Simulation summary

Calculations on the (100) surface of Y2Si3N4O3 (P-421m) (film 7.6 angstroms in thickness) with DFT-PBEsol yield a nearest-neighbor distance averaged over all atoms of 1.732 Å, a distance between the top and bottom atomic planes of the slab of 6.392 Å and a minimum interatomic distance of 1.583 Å. Calculations on the B_i^{0} defect in AlB2-type niobium diboride (P6/mmm) (24 atoms per supercell) with DFT (r2SCAN) yield a largest displacement of a host atom of 0.719 Å.